Calculated properties

GGA-PBE gives a nanosheet of indium monotelluride a CBM depth below vacuum of 4.1 eV. LAK predicts that a nanosheet of molybdenum disulfide (isotropic in-plane strain of +4%) has a CBM depth below vacuum of 5.1 eV.